Relaxed structures from a DFT study of S on P's site at the In core of the 30° Shockley partial in InP (F-43m)

They can include metastable forms and reference structures, such as a clean host or a free molecule. Learned potentials proposed many of the starting structures, and made any amorphous part.

The defect in the dipole's cell (In288P287S, charge -1), relaxed in r2SCAN:
576
Lattice="22.3452 -20.4671 0.9988 21.172 20.4671 -0.9253 0 0 16.707" pbc="T T T"
P 13.009 9.793 -0.404
P 27.524 9.789 -0.252
In 15.434 10.635 -0.279
In 29.918 10.679 -0.339
P 15.464 13.205 -0.254
P 17.896 6.387 -0.228
P 25.149 6.38 -0.192
In 20.313 7.226 -0.19
In 27.552 7.236 -0.25
P 20.291 9.784 -0.205
In 22.706 10.636 -0.199
P 22.714 13.192 -0.159
In 17.894 14.041 -0.171
In 25.126 14.055 -0.196
In 25.217 3.825 -0.131
P 17.96 16.602 -0.075
P 25.163 16.606 -0.108
In 22.937 0.416 0.024
In 20.392 17.467 -0.048
P 13.345 -0.43 0.071
In 13.468 -2.976 0.249
In 27.991 -2.982 0.239
P 30.526 -7.238 0.395
In 11.146 -6.399 0.441
P 11.104 -3.871 0.422
P 32.966 -3.752 0.377
In 32.942 -6.337 0.491
P 8.743 -7.252 0.623
In 6.396 -2.967 0.753
In 35.397 -2.936 0.856
P 6.517 -0.419 0.948
In 4.161 0.438 0.975
P 42.928 -0.441 1.122
In 40.549 0.431 1.184
P 35.588 -0.397 1.267
P 4.425 2.991 1.259
In 6.893 3.788 1.346
P 6.932 6.364 1.442
In 35.917 3.906 1.538
P 35.973 6.449 1.562
In 9.367 7.189 1.619
P 11.882 2.92 1.742
P 33.517 3.137 1.701
In 31.147 7.305 1.708
P 31.131 9.847 1.732
In 11.794 10.662 1.667
P 9.792 -0.56 1.775
In 14.281 3.813 1.847
P 14.245 6.381 1.765
P 28.766 6.394 1.832
In 16.664 7.226 1.848
P 16.655 9.791 1.819
In 26.316 10.637 1.843
In 28.822 3.836 1.896
P 21.526 6.375 1.905
In 23.936 7.226 1.897
P 23.908 9.781 1.887
In 19.077 10.634 1.88
P 19.098 13.195 1.919
P 26.31 13.187 1.883
In 21.518 14.05 1.937
P 31.257 -0.456 1.986
P 19.179 2.976 1.951
P 26.428 2.971 1.96
In 21.589 3.819 1.969
P 21.578 16.608 2.033
In 24 17.479 2.002
P 16.896 -0.42 2.134
P 24.178 -0.443 2.106
In 19.302 0.422 2.109
In 26.574 0.418 2.072
In 12.062 0.369 2.153
P 19.526 -17.479 2.305
In 21.943 -16.618 2.263
P 22.009 -14.06 2.344
P 19.584 -7.234 2.349
In 21.994 -6.392 2.337
P 21.928 -3.837 2.255
In 17.061 -2.971 2.273
In 24.338 -2.995 2.268
In 33.487 0.676 2.344
In 17.205 -13.18 2.402
In 24.431 -13.214 2.355
P 24.448 -10.653 2.378
P 17.205 -10.631 2.421
In 19.613 -9.787 2.375
In 26.872 -9.819 2.426
P 26.857 -7.257 2.387
In 14.732 -6.37 2.424
P 14.663 -3.818 2.36
P 29.228 -3.845 2.358
In 31.642 -2.955 2.401
In 12.362 -9.761 2.544
In 29.276 -6.405 2.464
In 9.916 -2.942 2.525
P 31.728 -10.693 2.566
P 12.327 -7.209 2.554
P 34.161 -7.224 2.604
In 7.539 -6.414 2.727
In 36.593 -6.403 2.827
P 7.552 -3.882 2.812
P 36.654 -3.839 2.915
In 39.105 -3.009 3.02
P 3.002 -0.427 3.091
In 7.88 0.399 3.055
P 39.35 -0.459 3.247
In 0.611 0.431 3.161
In 36.966 0.381 3.351
P 8.109 2.947 3.465
P 37.097 2.959 3.574
P 10.583 6.312 3.739
In 34.769 7.296 3.659
In 10.57 3.719 3.759
In 32.373 4 3.818
P 32.345 6.525 3.8
In 12.998 7.205 3.834
P 13.007 9.785 3.775
In 29.928 10.669 3.838
P 17.888 6.377 3.949
In 27.556 7.244 3.922
P 27.526 9.796 3.924
In 15.431 10.632 3.899
P 15.458 13.2 3.924
P 15.525 2.97 3.968
P 30.035 2.97 3.969
In 17.944 3.816 4.025
In 25.214 3.824 4.04
P 25.154 6.379 3.982
In 20.306 7.221 3.987
P 20.288 9.781 3.97
In 22.703 10.635 3.978
P 22.716 13.193 4.018
In 17.886 14.041 4.009
In 25.129 14.055 3.985
In 30.114 0.392 4.112
P 22.815 2.969 4.063
P 17.95 16.601 4.111
P 25.177 16.612 4.078
In 20.378 17.467 4.13
P 27.732 -0.455 4.197
P 20.567 -0.435 4.181
In 15.645 0.417 4.215
In 22.962 0.416 4.179
P 23.136 -17.476 4.346
In 25.569 -16.624 4.35
P 18.303 -3.834 4.35
In 20.704 -2.987 4.331
P 13.225 -0.428 4.339
In 18.319 -16.623 4.403
P 25.635 -14.062 4.446
In 20.804 -13.208 4.436
P 23.21 -7.246 4.432
In 18.368 -6.386 4.433
P 25.564 -3.853 4.375
In 27.978 -2.998 4.419
P 18.393 -14.064 4.474
In 28.067 -13.227 4.516
P 28.093 -10.658 4.528
P 20.817 -10.65 4.46
In 15.997 -9.783 4.514
In 23.233 -9.804 4.462
P 15.966 -7.235 4.49
In 25.629 -6.41 4.464
P 32.983 -3.736 4.544
In 13.454 -2.973 4.457
P 13.593 -10.631 4.596
In 30.52 -9.809 4.634
P 30.53 -7.23 4.571
In 11.115 -6.343 4.657
In 32.946 -6.324 4.661
P 11.047 -3.775 4.679
P 8.735 -7.254 4.806
In 6.426 -3.002 4.936
In 35.446 -2.978 5.015
P 6.654 -0.444 5.143
In 33.58 0.659 5.14
In 4.248 0.429 5.183
P 42.894 -0.439 5.297
In 40.506 0.43 5.37
P 4.432 2.988 5.442
P 35.821 -0.476 5.476
In 6.877 3.824 5.528
P 6.927 6.388 5.622
In 35.947 3.902 5.675
P 35.98 6.446 5.727
In 9.365 7.196 5.799
In 11.792 10.664 5.841
P 11.832 2.881 5.933
P 33.563 3.106 5.87
P 14.228 6.355 5.946
In 31.14 7.304 5.911
P 31.131 9.841 5.919
In 14.262 3.782 6.031
In 28.811 3.837 6.035
P 28.759 6.393 6.005
In 16.652 7.21 6.025
P 16.649 9.776 5.996
In 26.315 10.629 6.022
P 19.194 2.977 6.123
P 26.42 2.969 6.133
In 21.602 3.821 6.143
P 21.53 6.377 6.079
In 23.94 7.224 6.069
P 23.906 9.779 6.063
In 19.071 10.623 6.056
P 19.096 13.184 6.092
P 26.303 13.179 6.067
In 21.514 14.045 6.113
P 31.463 -0.383 6.188
P 21.572 16.603 6.203
In 23.99 17.479 6.18
P 16.979 -0.437 6.255
P 24.153 -0.448 6.289
In 19.365 0.424 6.255
In 26.539 0.416 6.27
In 21.932 -16.618 6.439
P 21.924 -3.84 6.431
In 17.097 -2.988 6.435
In 24.334 -2.999 6.445
P 19.514 -17.479 6.48
P 22.005 -14.059 6.52
In 24.426 -13.209 6.532
In 19.613 -9.789 6.55
P 19.582 -7.236 6.523
In 21.992 -6.394 6.513
P 14.712 -3.86 6.504
P 29.254 -3.821 6.531
In 12.093 0.38 6.532
In 17.21 -13.183 6.57
P 17.205 -10.633 6.595
P 24.448 -10.648 6.555
In 26.873 -9.811 6.609
P 26.865 -7.246 6.566
In 14.757 -6.408 6.586
In 29.286 -6.387 6.638
In 31.67 -2.91 6.564
P 31.727 -10.689 6.744
In 12.378 -9.822 6.694
P 12.364 -7.283 6.677
P 34.158 -7.223 6.777
In 7.536 -6.44 6.919
In 9.932 -3.1 6.909
In 36.592 -6.414 7.011
P 7.527 -3.901 7.027
P 36.648 -3.852 7.114
In 39.088 -2.998 7.201
P 2.986 -0.428 7.243
In 0.601 0.435 7.307
In 7.659 0.425 7.351
P 39.303 -0.444 7.455
In 36.925 0.461 7.576
P 8.086 2.955 7.634
P 9.936 -0.636 7.767
P 37.096 3.011 7.761
In 34.768 7.266 7.833
P 10.575 6.311 7.917
P 13.004 9.784 7.95
In 10.564 3.72 7.966
In 32.359 3.901 7.961
P 32.356 6.449 7.969
In 12.992 7.204 8.014
In 29.915 10.65 8.022
P 15.557 2.972 8.138
P 29.995 3.001 8.136
P 17.896 6.388 8.125
In 27.552 7.225 8.103
P 20.288 9.783 8.147
P 27.519 9.777 8.103
In 15.431 10.621 8.078
P 15.465 13.189 8.1
In 30.171 0.457 8.217
P 22.82 2.969 8.242
In 17.966 3.832 8.194
In 25.221 3.823 8.22
P 25.148 6.376 8.16
In 20.314 7.226 8.162
In 22.702 10.632 8.155
P 22.706 13.188 8.197
In 17.892 14.033 8.182
In 25.117 14.045 8.168
P 27.784 -0.438 8.348
P 17.959 16.593 8.272
P 25.14 16.596 8.259
In 20.385 17.465 8.304
P 20.564 -0.433 8.369
In 15.858 0.433 8.358
In 22.957 0.415 8.368
P 23.131 -17.475 8.521
In 25.564 -16.622 8.532
P 18.31 -3.839 8.531
In 20.709 -2.986 8.51
P 13.527 -0.491 8.453
In 18.331 -16.611 8.582
P 25.632 -14.061 8.621
In 20.805 -13.202 8.613
P 20.817 -10.644 8.638
In 23.233 -9.799 8.64
P 23.213 -7.241 8.609
In 18.369 -6.392 8.612
In 25.632 -6.402 8.641
P 25.573 -3.843 8.55
In 13.548 -3.045 8.619
In 27.988 -2.984 8.586
P 18.393 -14.054 8.652
In 28.066 -13.234 8.71
P 28.091 -10.663 8.71
In 15.991 -9.799 8.692
P 15.968 -7.25 8.672
P 30.525 -7.232 8.748
P 32.966 -3.746 8.719
P 13.588 -10.655 8.778
In 30.516 -9.811 8.813
In 11.184 -6.567 8.817
In 32.943 -6.332 8.836
P 11.229 -4.059 8.833
P 8.742 -7.281 8.988
In 6.367 -2.99 9.136
In 35.406 -2.955 9.18
P 6.435 -0.444 9.384
In 4.095 0.448 9.396
P 42.918 -0.442 9.464
In 40.543 0.43 9.52
P 35.623 -0.414 9.617
P 4.412 2.994 9.629
In 6.881 3.785 9.736
P 6.928 6.36 9.81
In 35.924 3.891 9.871
P 35.972 6.435 9.917
P 9.995 -0.657 10.021
In 9.362 7.19 9.984
In 11.792 10.663 10.02
P 11.898 2.905 10.087
P 33.521 3.125 10.058
P 14.246 6.377 10.118
In 31.146 7.283 10.064
P 31.136 9.822 10.09
In 14.303 3.811 10.2
In 28.823 3.828 10.25
P 28.763 6.384 10.188
In 16.667 7.223 10.204
In 23.941 7.23 10.248
P 16.654 9.786 10.177
P 23.911 9.784 10.239
In 19.076 10.627 10.235
In 26.32 10.638 10.198
P 26.318 13.188 10.239
P 31.269 -0.444 10.347
P 19.197 2.981 10.3
P 26.429 2.969 10.316
In 21.603 3.827 10.319
P 21.532 6.382 10.256
P 19.092 13.187 10.274
In 21.51 14.042 10.295
In 26.576 0.416 10.43
P 21.556 16.598 10.387
In 23.971 17.471 10.367
P 17.007 -0.433 10.479
P 24.179 -0.442 10.465
In 12.272 0.38 10.479
In 19.384 0.43 10.46
In 21.935 -16.615 10.618
P 21.928 -3.836 10.611
In 17.119 -2.986 10.623
In 24.339 -2.994 10.622
In 33.524 0.652 10.637
P 19.518 -17.481 10.658
P 22.003 -14.057 10.697
In 24.425 -13.211 10.711
P 24.444 -10.65 10.733
In 19.61 -9.79 10.728
P 26.856 -7.253 10.745
P 19.583 -7.236 10.705
In 21.993 -6.391 10.691
P 14.741 -3.869 10.714
P 29.228 -3.84 10.711
In 31.64 -2.947 10.735
In 17.203 -13.187 10.751
P 17.201 -10.636 10.778
In 26.869 -9.817 10.79
In 14.767 -6.417 10.774
In 29.275 -6.401 10.816
P 31.726 -10.692 10.921
In 12.389 -9.855 10.896
P 12.389 -7.325 10.908
In 9.998 -3.117 10.852
P 34.16 -7.22 10.954
In 7.55 -6.412 11.091
In 36.597 -6.417 11.177
P 7.573 -3.871 11.174
P 36.667 -3.839 11.251
In 39.122 -3.025 11.372
In 7.893 0.324 11.425
P 2.907 -0.438 11.457
In 0.546 0.442 11.516
P 39.365 -0.472 11.613
In 37.012 0.407 11.618
P 8.161 2.885 11.8
P 37.087 2.957 11.939
In 34.774 7.28 12.022
In 10.613 3.704 12.136
P 10.59 6.302 12.086
P 13.007 9.787 12.126
In 32.378 3.986 12.179
P 32.349 6.509 12.16
In 13 7.206 12.189
In 29.926 10.664 12.189
P 15.554 2.977 12.317
P 30.036 2.968 12.329
P 17.899 6.385 12.303
P 25.153 6.381 12.336
In 20.315 7.226 12.34
In 27.555 7.242 12.276
P 20.292 9.784 12.324
P 27.526 9.792 12.277
In 15.43 10.633 12.256
In 22.707 10.635 12.332
P 15.456 13.204 12.281
In 25.128 14.054 12.339
P 22.816 2.972 12.418
In 17.964 3.827 12.374
In 25.214 3.826 12.395
P 22.716 13.191 12.371
In 17.887 14.033 12.366
P 25.172 16.604 12.421
In 15.759 0.426 12.531
In 22.971 0.419 12.544
In 30.119 0.391 12.479
P 17.948 16.594 12.47
In 20.374 17.465 12.489
P 13.391 -0.451 12.611
P 27.737 -0.453 12.559
P 20.579 -0.432 12.562
P 23.125 -17.47 12.702
In 25.561 -16.616 12.721
P 18.317 -3.834 12.724
P 25.563 -3.849 12.733
In 20.715 -2.984 12.694
In 18.321 -16.623 12.756
P 18.385 -14.064 12.83
P 25.631 -14.055 12.801
In 20.799 -13.207 12.791
P 20.811 -10.647 12.817
In 23.227 -9.801 12.817
P 23.207 -7.243 12.789
In 18.374 -6.387 12.796
In 25.626 -6.406 12.821
In 13.503 -3.004 12.775
In 27.979 -2.997 12.776
In 28.071 -13.242 12.893
P 28.096 -10.668 12.887
In 15.998 -9.789 12.877
P 15.974 -7.242 12.865
P 30.529 -7.227 12.925
P 32.969 -3.725 12.9
P 13.6 -10.651 12.981
In 30.52 -9.81 12.991
In 11.163 -6.441 12.974
In 32.948 -6.33 13.015
P 11.144 -3.911 12.965
P 8.751 -7.263 13.157
In 6.405 -2.954 13.292
In 35.44 -3.084 13.354
In 33.564 0.665 13.437
P 6.55 -0.42 13.491
In 4.186 0.424 13.514
P 42.868 -0.441 13.665
In 40.498 0.446 13.736
S 35.886 -0.49 13.828
P 4.435 2.98 13.792
In 6.917 3.732 13.894
In 35.94 3.916 14.038
P 6.942 6.325 13.973
P 35.979 6.453 14.099
In 9.368 7.181 14.149
P 9.802 -0.583 14.175
P 33.571 3.088 14.241
In 11.792 10.661 14.195
P 11.891 2.905 14.276
P 14.246 6.376 14.295
In 31.138 7.31 14.262
P 31.132 9.847 14.272
In 14.288 3.806 14.38
In 28.808 3.841 14.392
P 21.533 6.38 14.434
P 28.759 6.396 14.36
In 16.665 7.224 14.378
In 23.942 7.229 14.425
P 16.656 9.788 14.35
P 23.912 9.783 14.417
In 19.078 10.628 14.411
In 26.32 10.64 14.375
P 19.1 13.187 14.449
P 26.318 13.189 14.414
P 19.193 2.98 14.481
P 26.418 2.972 14.488
In 21.6 3.824 14.499
In 21.518 14.045 14.466
In 23.992 17.477 14.525
P 16.962 -0.425 14.642
P 31.489 -0.389 14.555
In 19.351 0.428 14.63
In 26.534 0.419 14.63
P 21.574 16.601 14.557
P 24.149 -0.445 14.656
In 12.065 0.345 14.67
P 19.511 -17.469 14.837
In 21.932 -16.61 14.796
P 21.923 -3.837 14.798
In 17.088 -2.977 14.798
In 24.333 -2.996 14.806
P 22.002 -14.053 14.874
In 17.212 -13.178 14.932
In 24.424 -13.204 14.888
P 24.448 -10.644 14.908
In 19.611 -9.786 14.911
P 19.58 -7.232 14.89
P 26.867 -7.245 14.919
In 14.75 -6.385 14.949
In 21.99 -6.391 14.873
P 14.7 -3.837 14.88
P 29.255 -3.821 14.887
In 31.67 -2.917 14.944
P 17.203 -10.629 14.963
In 26.875 -9.81 14.962
In 29.288 -6.388 14.996
In 9.937 -2.944 15.048
P 31.728 -10.699 15.094
In 12.376 -9.803 15.069
P 12.361 -7.264 15.064
P 34.156 -7.221 15.133
In 7.547 -6.401 15.26
P 7.56 -3.869 15.349
In 36.588 -6.405 15.365
P 36.639 -3.824 15.479
In 39.093 -3.001 15.558
P 2.956 -0.431 15.588
In 7.987 0.315 15.679
In 0.588 0.439 15.667
P 39.29 -0.443 15.807
In 36.953 0.505 16.041
P 8.149 2.9 16.007
P 37.096 3.042 16.121
In 34.76 7.294 16.202
In 10.593 3.723 16.304
In 32.354 3.913 16.324
P 10.59 6.317 16.264
P 32.354 6.462 16.32
In 13.002 7.213 16.362
P 15.545 2.98 16.495
P 29.994 3.004 16.489
In 30.174 0.46 16.577
P 22.814 2.97 16.599
In 17.954 3.827 16.551
P 20.538 -0.431 16.745
P 27.786 -0.436 16.698
In 15.718 0.425 16.704
P 23.135 -17.471 16.87
In 18.343 -16.6 16.945
In 25.572 -16.62 16.876
P 18.289 -3.826 16.902
P 25.576 -3.842 16.905
In 20.693 -2.983 16.872
P 25.635 -14.059 16.97
P 18.397 -14.047 17.011
In 20.809 -13.199 16.972
In 28.076 -13.247 17.044
P 20.821 -10.642 16.994
In 23.236 -9.798 16.994
P 15.952 -7.226 17.042
P 23.216 -7.24 16.964
In 18.357 -6.38 16.974
In 25.634 -6.4 16.994
P 28.095 -10.673 17.055
In 15.985 -9.778 17.055
P 13.579 -10.623 17.157
In 30.519 -9.817 17.164
